Computed values

LDA gives Si₂CGe (P6̄m2) (under 3 GPa) a calculated electronic band gap of 0.0 eV.

PBEsol gives Zr5C2N3 (R-3m) a unit-cell edge length a of 3.257 Å, a c-axis lattice parameter of 39.85 Å, a D_calc of 7.104 g cm⁻³, a mean nearest-neighbour distance of 2.285 Å, a shortest C–neighbor distance in the first coordination shell of 2.274 Å and a maximum first-shell bond length around carbon of 2.334 Å.

LDA predicts that strontium titanium bismuth oxide (Sr₂TiBiO₆) (P4/mmm) (in the Sr₂TiNbO₆ lattice) has a mean nearest-neighbour distance of 2.068 Å and an average distance from the Bi site to its 6 nearest neighbors of 2.035 Å.

PBEsol gives Al₂PAs (P3m1) (under uniaxial strain of -2.4% in the [0001] direction, other dimensions fixed) a minimum optical phonon frequency ω_min at the Γ point (imaginary modes negative) of 76.38 cm⁻¹ and an orientationally averaged electronic relative permittivity εr,∞ of 8.915.

B3LYP predicts that lead zirconium titanium oxide (Pb₂ZrTiO₆) (Imm2) has a calculated electronic band gap of 4.1 eV.

MACE-MPA-0 (machine-learned potential) gives B1 CdS (+3% biaxial strain parallel to (001)) an E_strain of 11.97 meV atom⁻¹ and a mean in-plane stress (negative in compression) of 2.814 GPa.

PBEsol gives HgZn₂SeTe₂ (P3m1) (ε_biax = +4.5% in the (101̄0) plane, all other strains zero) an E_strain of 36.56 meV atom⁻¹ and a mean in-plane stress (negative in compression) of 4.225 GPa.

r2SCAN gives lead niobium oxide (PbNbO₃) (Pm3̄m) a D_calc of 8.646 g cm⁻³, a mean nearest-neighbour distance of 2.197 Å, a unit-cell edge length a of 4.059 Å and an average distance from the Nb site to its 6 nearest neighbors of 2.029 Å.

PBEsol gives molybdenum nitride (MoN) (P6₃/mmc) a formation energy from the elements of -0.6 eV/atom. Experimentally, MoN (phase not stated) has a formation enthalpy of -70 kJ/mol.

PBEsol gives CoNi4Si10 (I4/mmm) (-3% uniaxial strain along [100], other dimensions held) an E_strain of 9.976 meV atom⁻¹ and a uniaxial stress σ (positive in tension) of -8.507 GPa.

PBE gives CoPd₄Ga intermetallic (Pnma) a maximum local spin moment of 1.870 μB.

MS2 predicts that TiVCu₃Cd₃ intermetallic (P4mm) has a density of states N(E) averaged over approximately EF ± 0.2 eV of 0.570 states/eV per atom, a near-EF spin polarization of -31.00 % and a maximum local spin moment of 2.000 μB.

PBEsol predicts that WMo3S3Te5 (Pm) (+0.8% biaxial strain in the (001) plane) has a hole conductivity effective mass (directional harmonic mean) of 1.486 m₀.

HSE06 gives lead hafnium titanium oxide (Pb₂HfTiO₆) (Pmm2) (+2.4% biaxial strain parallel to (001)) a calculated electronic band gap of 3.4 eV.

PBE gives HfZrW2Nb2 (Imm2) a V/N of 19 Å³/atom.

SCAN gives HfZrSnS6 (P3m1) (remark: doubtful: it includes the strain energy of another functional's geometry) a formation energy from the elements of -1.0 eV/atom.